DFT results

With DD-RSH-CAM with spin-orbit coupling, we obtain for CaTeO4 in Pbcn a calculated difference between the lowest direct and fundamental band gaps (E_dir − Eg) in DD-RSH-CAM of 0.00 eV.
Calculations on BiPO4 in I41/amd with DD-RSH-CAM with spin-orbit coupling yield a calculated difference between the lowest direct and fundamental band gaps (E_dir − Eg) in DD-RSH-CAM of 0.00 eV.
With DD-RSH-CAM with spin-orbit coupling, we obtain for MgIn2O4 in Imma a calculated difference between the lowest direct and fundamental band gaps (E_dir − Eg) in DD-RSH-CAM of 0.00 eV.
Calculations on Rb3Ca2F7 in I4/mmm with DD-RSH-CAM with spin-orbit coupling yield a calculated difference between the lowest direct and fundamental band gaps (E_dir − Eg) in DD-RSH-CAM of 0.05 eV.